Calculated properties

| compound | space group | case | functional | remark | E<sub>b</sub>(solute–vacancy), with E<sub>b</sub> > 0 for attraction [eV] |
|---|---|---|---|---|---|
| Ru1 Ti1 | Pm-3m, no. 221 | palladium diffusion by exchange with a vacancy, replacing titanium, with a titanium-site vacancy as its partner | RPBE on r2SCAN geometries | not checked against measurements; may not be converged with the cell's size | -0.32 |
| NbN | P-6m2 | Ti migration by the vacancy mechanism, on Nb's site, paired with a vacancy of Nb | PBEsol on r2SCAN geometries | not checked against measurements | 0.11 |